Computed values

- Ga-Zn-O in the amorphous phase (Ga:Zn at. ratio 5:1), Ga atom (neighbours O at 1.83, 1.85, 1.86 and 1.89 Å; nearest metal Zn at 3.12 Å; 2.65 Å from the defect) at interstitial H (charge 0; as unbonded H; nearest metals Zn at 2.4 Å, Ga at 2.6 Å, Ga at 2.7 Å, Ga at 2.7 Å and Ga at 2.8 Å): DFT (r2SCAN) (remark: a learned potential made the glass; this method's Ga and In couplings were 30 to 70% too small in two measured radicals; the isotropic part lacks core polarization; this form is never the stable one in HSE06) isotropic ⁶⁹Ga hyperfine interaction A_iso -33.1 MHz, smallest-magnitude principal value of the ⁶⁹Ga hyperfine tensor -31.9 MHz, intermediate-magnitude principal value of the ⁶⁹Ga hyperfine tensor -33.1 MHz, ⁶⁹Ga hyperfine tensor eigenvalue of greatest magnitude -34.2 MHz
- amorphous InGaZnO4 with a low mass density of 5.53 g cm⁻³, Ga atom (neighbours O at 1.82, 1.84, 1.85 and 1.85 Å; nearest metal In at 3.03 Å; 4.74 Å from the defect) at an O vacancy with one H 2.3 Å away (charge 0; as H on metal; the missing O was bonded to 1 Ga and 2 Zn; the metals nearest to the vacant site are Ga at 1.6 Å, Zn at 2.0 Å, Zn at 2.7 Å, Ga at 3.0 Å and Ga at 3.7 Å): LAK on r2SCAN geometries (remark: not checked against measurements; a learned potential made the glass; the structure isn't a minimum in HSE06; it may ionize in a larger cell; the isotropic part lacks core polarization; this form is never the stable one in HSE06) isotropic ⁶⁹Ga hyperfine interaction A_iso 50.1 MHz, smallest-magnitude principal value of the ⁶⁹Ga hyperfine tensor 48.1 MHz, intermediate-magnitude principal value of the ⁶⁹Ga hyperfine tensor 48.2 MHz, ⁶⁹Ga hyperfine tensor eigenvalue of greatest magnitude 54.1 MHz
- Ga-Zn-O in the amorphous phase (Ga:Zn at. ratio 1:2), Ga atom (neighbours O at 1.86, 1.88 and 1.95 Å; nearest metal Zn at 2.93 Å; 1.71 Å from the defect) with the most spin in its sphere at an O vacancy with one H 2.1 Å away (charge 0; as H on metal; the missing O was bonded to 1 Ga and 3 Zn; the metals nearest to the vacant site are Ga at 1.7 Å, Zn at 2.1 Å, Zn at 2.4 Å, Zn at 2.4 Å and Zn at 3.3 Å): DFT (r2SCAN) (remark: not checked against measurements; a learned potential made the glass; it may ionize in a larger cell; this method's Ga and In couplings were 30 to 70% too small in two measured radicals; the isotropic part lacks core polarization; this form is never the stable one in HSE06) isotropic ⁶⁹Ga hyperfine interaction A_iso 2796 MHz, smallest-magnitude principal value of the ⁶⁹Ga hyperfine tensor 2735 MHz, intermediate-magnitude principal value of the ⁶⁹Ga hyperfine tensor 2737 MHz, ⁶⁹Ga hyperfine tensor eigenvalue of greatest magnitude 2916 MHz